First-principles data

## Re3WO12 [Pmm2]
rVV10 results
formation energy: -1.76 eV/atom

## Sn3HfSe8 [Cmmm], at a pressure of 1 GPa
DFT (PBE) results
density of states within about 0.4 eV of the Fermi level: 0.372 states/eV per atom

## Zr2MgO5 [Cmcm]
rigid-ion Morse (force field) results
volume: 13.8 Å³/atom

## Zn2SSe [R3m], +1.5% uniaxial strain along [1-100]
PET-OMAD-S+D3(BJ) (machine-learned potential) results
volume: 20.2 Å³/atom